Computed values

Sn substituting for As in rock-salt LaAs (Fm-3m) (6.25% Sn) was studied in DFT (PBEsol), where its lattice parameter along the a axis equals 6.130 Å, its average bond length at the dopant site (6 nearest neighbors) equals 3.160 Å and its volumetric strain based on volume per atom equals 0.985 %.
Within DFT (PBE), Ga5AlN6 (P31m, #157) is found to have a lattice parameter along the a axis of 5.546 Å, a cell length c of 5.210 Å, a density of 5.498 g/cm^3, a mean nearest-neighbour (NN) spacing of 1.940 Å and a closest atom–atom distance of 1.905 Å.
Within DFT (r2SCAN), a Cl_Se center (site 4 of 5) in a sheet of Sn3SSe5 (on 1 of 15 sublattice sites) is found to have a lattice parameter along the a axis of 3.823 Å, a b of 19.77 Å, a thickness t measured between outermost atomic centres of 3.253 Å, an average bond length at the dopant site (3 nearest neighbors) of 2.812 Å and an areal strain based on area per atom of 0.345 %.
A Bi_Sn center (site 2 of 2) in Ag3Zn3Sn2 (Pmm2, #25) (on 1 of 8 sublattice sites) was studied in DFT (r2SCAN), where its lattice parameter along the a axis equals 4.423 Å, its b equals 5.832 Å, its cell length c equals 5.893 Å, its average bond length at the dopant site (12 nearest neighbors) equals 3.156 Å and its volumetric strain based on volume per atom equals 1.829 %.